DFT results

| Compound | Case | Method | Remark | Principal ¹¹B hyperfine value (smallest in size) [MHz] | Principal ¹¹B hyperfine value (middle in size) [MHz] | Principal ¹¹B hyperfine value (largest in size) [MHz] | Core-polarization part of the isotropic ¹¹B hyperfine coupling [MHz] |
|---|---|---|---|---|---|---|---|
| zinc-blende BN | Si_B–V_N center, charge -1, spin 1/2, about C1 symmetry, nucleus: B with 3 N at 1.54 to 1.56 Å and 1 Si at 2.14 Å, with the most spin | HSE | in a test radical the isotropic part was over 25% off the all-electron value | 157 | 160 | 245 | -34.4 |